First-principles data

1. H2O2* → 2 OH* on Ir(111) with 1.9 EtCp/nm² preadsorbed, cell cross-section 1.61 nm^2: r2SCAN+rVV10//rev-vdW-DF2 (remark: the same calculation in rev-vdW-DF2 missed its lab check on clean surfaces' barriers) activation barrier from the adsorbed reactant 0.06 eV, reverse activation barrier from the separately adsorbed products 2.69 eV
2. reaction MoCp(CO)2(NO)* → Mo(cyclo[CCHCHCHCH])(CO)2(NO)* + H* on Mo(321) precovered with 1.8 (Cp) per nm², cell cross-section 1.67 nm^2: optB88-vdW//rev-vdW-DF2 (remark: the same calculation in rev-vdW-DF2 missed its lab check on clean surfaces' barriers; an adsorbed state may be short-lived) activation barrier from the adsorbed reactant 1.04 eV
3. Si3H8* → SiH3SiHSiH3* + H* on Si-terminated CoSi2(111) with 3.4 EtCp nm⁻² preadsorbed, cell cross-section 1.49 nm^2: rev-vdW-DF2 (remark: this method missed its lab check on clean surfaces' barriers; the layer has a lower arrangement that the search missed) activation barrier from the adsorbed reactant 1.94 eV, energy of the transition state relative to the gas-phase reactant 1.49 eV
4. CH3CH2OH(ad) → CH3CH2O(ad) + H(ad) on EtCp/Rh(111) (EtCp precoverage 1.9 × 10¹⁴ cm⁻²), cell cross-section 1.57 nm^2: r2SCAN+rVV10//rev-vdW-DF2 (remark: the same calculation in rev-vdW-DF2 missed its lab check on clean surfaces' barriers; the slab's lower magnetic state isn't used) activation barrier from the adsorbed reactant 0.58 eV, reverse activation barrier from the separately adsorbed products 0.88 eV
5. the reaction Ta(CH3)3Cl2* → Ta(CH3)3Cl* + Cl* on Si-terminated TaSi2(10-12) precovered with 6.5 I per nm², 1.53 nm² cell: optB88-vdW//rev-vdW-DF2 (remark: the same calculation in rev-vdW-DF2 missed its lab check on clean surfaces' barriers; the surface itself rearranges; an adsorbed state may be short-lived; the saddle has no imaginary mode on a rigid slab; the layer rearranges into a higher form than its reference, and a lower one may exist; the search may have missed a lower arrangement of the layer; the saddle is mainly another motion than the bond's breaking) activation barrier from the adsorbed reactant 1.83 eV
6. reaction hfac* → CF3CCHC(CF3)O* + O* on Al/Cu-terminated θ-CuAl2(101), hfac: hexafluoroacetylacetonate: rev-vdW-DF2 (remark: this method missed its lab check; the surface itself rearranges; further bonds break past the saddle) activation barrier from the adsorbed reactant 0.42 eV
7. the reaction HCOOH* → HCO* + OH* on Ru(10-15) precovered with 8.9 CO per nm², 1.35 nm² cell: rev-vdW-DF2 (remark: this method missed its lab check on clean surfaces' barriers; the layer rearranges into a higher form than its reference, and a lower one may exist; the barrier may be too high, as the path starts above the reactants' lowest state; the search may have missed a lower arrangement of the layer) activation barrier from the adsorbed reactant 1.09 eV, reverse activation barrier from the separately adsorbed products 1.40 eV
8. MoF6(ads) → MoF5(ads) + F(ads) on Mo3Si(110) (Si termination, Cl precoverage 7.4 nm⁻²), cell cross-section 1.35 nm^2: r2SCAN+rVV10//rev-vdW-DF2 (remark: the same calculation in rev-vdW-DF2 missed its lab check on clean surfaces' barriers; the layer rearranges into a higher form than its reference, and a lower one may exist) activation barrier from the adsorbed reactant 0.15 eV
9. elementary step AlH(CH3)Cl* + * → AlH(CH3)* + Cl* on NiAl(100) with Al termination: RPBE//rev-vdW-DF2 activation barrier from the adsorbed reactant 0.17 eV, energy of the transition state relative to the gas-phase reactant -1.69 eV
10. dissociation of adsorbed PtF6 into adsorbed PtF5 and adsorbed F on the Si-terminated (011) surface of PtSi (b < a < c setting) precovered with 2.5 H per nm², cell cross-section 1.58 nm^2: r2SCAN+rVV10//rev-vdW-DF2 (remark: the same calculation in rev-vdW-DF2 missed its lab check on clean surfaces' barriers; it may split as it lands; further bonds break past the saddle) activation barrier from the adsorbed reactant 0.10 eV
11. reaction Ru(C6H6)(chd)* → Ru(chd)* + C6H6* on Al/Ru-terminated RuAl(110), chd: 1,3-cyclohexadiene: r2SCAN+rVV10//rev-vdW-DF2 (remark: the same calculation in rev-vdW-DF2 missed its lab check; the path may rise further; only an estimate, as no saddle converged; the slab's lower magnetic state isn't used) activation barrier from the adsorbed reactant 1.23 eV, energy of the transition state relative to the gas-phase reactant -0.04 eV
12. reaction Al(dmap)Cl2* → Al(dmap)Cl* + Cl* on Al-terminated Ni2Al3(10-11), dmap: 1-dimethylamino-2-propoxide: optB88-vdW//rev-vdW-DF2 (remark: the same calculation in rev-vdW-DF2 missed its lab check) activation barrier from the adsorbed reactant 0.07 eV, energy of the transition state relative to the gas-phase reactant -2.12 eV
13. AlHCl2* → AlCl2* + H* on D0₂₃-ZrAl3(110), Al-terminated: rev-vdW-DF2 (remark: this method missed its lab check) activation barrier from the adsorbed reactant 0.30 eV, energy of the transition state relative to the gas-phase reactant -1.86 eV
14. hydrogen transfer to the surface (Si3H8* → SiH3SiHSiH3* + H*) on Si-terminated C54-TiSi2(111) with an initial I adatom density of 5.9 nm⁻², cell cross-section 1.36 nm^2: RPBE//rev-vdW-DF2 (remark: it may split as it lands; the layer has a lower arrangement that the search missed; the reactant is unbound in this method, so this means little) activation barrier from the adsorbed reactant 1.78 eV
15. SiCl2N(C(CH3)(NCH3))(CH3)* → SiClN(C(CH3)(NCH3))(CH3)* + Cl* over NiSi(010), Ni/Si termination, axes b < a < c: optB88-vdW//rev-vdW-DF2 (remark: the same calculation in rev-vdW-DF2 missed its lab check) activation barrier from the adsorbed reactant 0.13 eV